Calculated properties

compound & space group & system & theory & electron affinity [eV] \\
\hline
(110) HNZr surface & F$\bar{4}$3m & 5.3 Å thick layer & r2SCAN+SOC & 3.30 \\